formula, system, method, remark, result
"bare α-quartz SiO2(0001), closed by siloxane bridges", "one impact of a neutral 25 eV Kr atom, incident along the normal, aimed at a point 0.1 Å from the highest Si atom, on a line that passes 1.57 Å from O at the top and 1.51 Å from O 0.1 Å below the top, slab at 0 K, depths below the host's highest atom, negative above it", r2SCAN molecular dynamics, "one trajectory, not a mean", potential energy gained by the system at time 1.3 fs -0.03 eV; potential energy gained by the system at time 9.8 fs 0.14 eV; potential energy gained by the system at time 18.4 fs 1.56 eV; potential energy gained by the system at time 29.1 fs 8.59 eV; potential energy gained by the system at time 35 fs 13.18 eV; potential energy gained by the system at time 64.9 fs 12.40 eV
clean Si(100)-p(2×2) with buckled dimers, "one impact of a neutral 25 eV C atom, normal impact, in-plane distance from the aim point 1.79 Å for outermost-layer Si and 0.84 Å for Si at depth 1.4 Å, sample at 0 K, depths referenced to the topmost host atom, negative outward", r2SCAN molecular dynamics, "one trajectory, not a mean", potential energy gained by the system at time 0.4 fs -0.31 eV; potential energy gained by the system at time 3.6 fs -0.72 eV; potential energy gained by the system at time 6.6 fs -1.46 eV; potential energy gained by the system at time 9.7 fs -2.56 eV; potential energy gained by the system at time 12.6 fs -3.64 eV; potential energy gained by the system at time 15.6 fs -2.39 eV
"initially bare Cu(111), then modified (added O: 6.1 per nm²)", "recoil ejection of CuO from the surface, kick along the outward normal to the group CuO as a whole with ligands that it shared with its neighbours, which has 9 Cu-Cu and 2 O-Cu bonds to the surface and whose Cu lies 1.13 Å below the highest atom, 0.66 nm² cell at 0 K, one trajectory after a recoil of 7.654 eV", r2SCAN molecular dynamics, -, potential energy gained by the system at time 13.5 fs 1.01 eV; potential energy gained by the system at time 26.33 fs 1.82 eV; potential energy gained by the system at time 42.09 fs 2.07 eV; potential energy gained by the system at time 61.57 fs 3.36 eV; potential energy gained by the system at time 80.65 fs 3.42 eV; potential energy gained by the system at time 98.5 fs 4.34 eV
"rearranged form of fluorinated β-Ga2O3(010), with terminal F and bridging F", "recoil ejection of GaF from the surface, kick along the outward normal to the group GaF as a whole with ligands that it shared with its neighbours, which has 2 Ga-O, 3 Ga-F and 1 F-Ga bonds to the surface and whose Ga lies 1.57 Å below the highest atom, 1.37 nm² cell at 0 K, one trajectory after a recoil of 14.49 eV", r2SCAN molecular dynamics, -, potential energy gained by the system at time 9.47 fs 1.75 eV; potential energy gained by the system at time 20.1 fs 3.26 eV; potential energy gained by the system at time 32.06 fs 5.04 eV; potential energy gained by the system at time 44.54 fs 5.71 eV; potential energy gained by the system at time 62.05 fs 6.70 eV; potential energy gained by the system at time 83.26 fs 6.54 eV
"rearranged form of amorphous InGaZnO4 with OH, then modified (OH replaced by Cl: 3.4 per nm²)", "recoil ejection of Zn from the surface, kick along the outward normal to the Zn atom, which has 3 Zn-O and 1 Zn-Cl bonds to the surface and lies 1.79 Å below the highest atom, 1.16 nm² cell at 0 K, one trajectory after a recoil of 14.59 eV", r2SCAN molecular dynamics, a learned potential made the glass, potential energy gained by the system at time 66.41 fs 6.97 eV; potential energy gained by the system at time 81.41 fs 8.03 eV; potential energy gained by the system at time 96.41 fs 8.99 eV; potential energy gained by the system at time 114.41 fs 10.14 eV; potential energy gained by the system at time 135.41 fs 11.02 eV; potential energy gained by the system at time 165.41 fs 11.47 eV
pristine (110) facet of GaAs, "recoil ejection of As from the surface, cell 1.35 nm², 0 K, highest As in the slab (3 As-Ga bonds to the surface) recoiling with 10.06 eV at 50° from the outward normal, azimuth random and open, single trajectory", r2SCAN molecular dynamics, -, potential energy gained by the system at time 15.84 fs 1.72 eV; potential energy gained by the system at time 32.37 fs 3.23 eV; potential energy gained by the system at time 48.48 fs 4.27 eV; potential energy gained by the system at time 65.7 fs 4.72 eV; potential energy gained by the system at time 86.68 fs 4.96 eV; potential energy gained by the system at time 112.17 fs 5.19 eV
"initially bare Ge(100), with buckled dimers (p(2×2)), then modified (added HCl: 0.8 per nm²)", "recoil ejection of GeCl from the surface, kick along the outward normal to the group GeCl as a whole, which has 3 Ge-Ge bonds to the surface and whose Ge lies 2.04 Å below the highest atom, 1.28 nm² cell at 0 K, one trajectory after a recoil of 6.716 eV", r2SCAN molecular dynamics, -, potential energy gained by the system at time 16.19 fs 0.78 eV; potential energy gained by the system at time 31.59 fs 2.06 eV; potential energy gained by the system at time 51.39 fs 3.11 eV; potential energy gained by the system at time 73.39 fs 3.67 eV; potential energy gained by the system at time 99.79 fs 3.98 eV; potential energy gained by the system at time 128.39 fs 4.43 eV
fluorinated m-HfO2(-111) (18.3 F/nm²), "one impact of a neutral 75 eV Ar atom, θ = 0°, impact point 0.1 Å from the uppermost Hf atom, impact parameter 0.54 Å to an F at +1.8 Å and 0.10 Å to an Hf at 0 Å relative to the top, Ts = 0 K, depth positive below the highest host atom, negative above", r2SCAN molecular dynamics, "one trajectory, not a mean", potential energy gained by the system at time 0.7 fs 0.00 eV; potential energy gained by the system at time 4.1 fs 0.14 eV; potential energy gained by the system at time 7.5 fs 1.99 eV; potential energy gained by the system at time 11.1 fs 12.95 eV; potential energy gained by the system at time 13.5 fs 22.40 eV; potential energy gained by the system at time 15.3 fs 22.92 eV
initially adsorbate-free Al(111) slab with Br added at an areal density of 10.9 nm⁻², "recoil ejection of AlBr2 from the surface, COM kick to AlBr2 along the outward normal, E_recoil = 1.834 eV, 2 Al-Br bonds to slab, group's Al at depth 2.06 Å from topmost atom, A_cell = 0.83 nm², T = 0 K, one run", r2SCAN molecular dynamics, "may be off, as the trajectory didn't conserve energy well", potential energy gained by the system at time 1441.51 fs 1.11 eV; potential energy gained by the system at time 1558.38 fs 1.01 eV
monolayer of WSe2, "one impact of a neutral 25 eV Kr atom, incident along the normal, on a line that passes 0.51 Å from Se at the top and 1.48 Å from W 1.7 Å below the top, slab at 0 K, depths below the host's highest atom, negative above it", r2SCAN molecular dynamics, "one trajectory, not a mean", potential energy gained by the system at time 1.3 fs -0.02 eV; potential energy gained by the system at time 9.8 fs 0.07 eV; potential energy gained by the system at time 18.5 fs 0.89 eV; potential energy gained by the system at time 27.4 fs 5.10 eV; potential energy gained by the system at time 38.8 fs 12.83 eV; potential energy gained by the system at time 41.7 fs 12.21 eV
reorganized amorphous Si3N4 network with fluorine and NH present, "one impact of a neutral 5 eV H atom, normal incidence, aimed 0.1 Å from the highest Si atom, on a line passing 0.69 Å from an F 0.6 Å above the top and 0.10 Å from an Si 0.8 Å below the top, slab at 0 K, depths below the host's highest atom, negative above it", r2SCAN molecular dynamics, "the total energy wasn't well conserved; one trajectory, not a mean; a learned potential made the glass", potential energy gained by the system at time 54.1 fs 1.04 eV; potential energy gained by the system at time 94.8 fs 0.79 eV
bare 4H-SiC(11-20), "recoil ejection of C from the surface, kick along the outward normal to the C atom, which has 4 C-Si bonds to the surface and lies 1.56 Å below the highest atom, 1.07 nm² cell at 0 K, one trajectory after a recoil of 17.77 eV", r2SCAN molecular dynamics, -, potential energy gained by the system at time 37.7 fs 11.34 eV; potential energy gained by the system at time 45.92 fs 11.84 eV; potential energy gained by the system at time 58.26 fs 12.50 eV; potential energy gained by the system at time 72.76 fs 13.26 eV